{"compound": "amorphous InGaZnO₄ with a low mass density of 5.53 g cm⁻³", "system": "O atom (bonded to 3 In and 1 Ga; 3.52 Å from the defect) at an O vacancy (charge 0; the missing O was bonded to 4 In; nearest metals In at 2.0 Å, In at 2.1 Å, In at 2.5 Å, In at 2.5 Å and Ga at 3.5 Å)", "method": "HSE06 on r2SCAN geometries", "remark": "such values missed their lab check; a learned potential made the glass", "¹⁷O quadrupole coupling C_Q (eQV_zz/h) [MHz]": -1.97}